Computed values

| Compound | Symmetry | System | Theory | Remark | Result |
|---|---|---|---|---|---|
| Ba₂RuN₂ | I4/mmm | neutral Ru self-interstitial (Ruᵢ), 25-atom host supercell | SCAN+rVV10 | doubtful: the moment doesn't fit the electron count, so bands are partly filled on this k-mesh | net spin magnetisation per cell 3.698 μB; maximum spin magnetic moment on a single atom 0.826 μB |
| Cu4In3Sn | Pmm2 | neutral Sn vacancy, 32-atom cell | r²SCAN+SOC | - | density of states within about 0.4 eV of the Fermi energy 0.317 states/eV per atom |
| TiNbWAl | F-43m | neutral Ti on the W site (Ti_W), 32-atom host supercell | r²SCAN | - | density of states within about 0.4 eV of the Fermi energy 0.626 states/eV per atom |
| BaGa₃Al | - | thin (100)-oriented layer, thickness ≈ 11 Å | PBEsol | - | lattice constant a 4.555 Å; b-axis lattice constant 10.63 Å; average distance from each atom to its closest neighbor 2.795 Å; thickness between the outermost atoms 9.255 Å |